First-principles data

[LAK on r2SCAN geometries] a-InGaZnO4 model prepared by cooling at 270 K/ps, In atom (bonded to 6 O; 3.48 Å from the defect) at an O vacancy holding one H (charge -1; as H on metal; the missing O was bonded to 1 In, 1 Ga and 2 Zn; nearest metals Ga at 1.9 Å, Zn at 2.4 Å, Zn at 2.5 Å, In at 2.9 Å and Ga at 3.4 Å) (remark: such values missed their lab check, which had only other elements; a learned potential made the glass; it may ionize in a larger cell; metals trap two of the electrons, and in HSE06 such forms are almost never as stable as charge +1; the sign means little, as η is near 1): quadrupole coupling C_Q of ¹¹⁵In = 152 MHz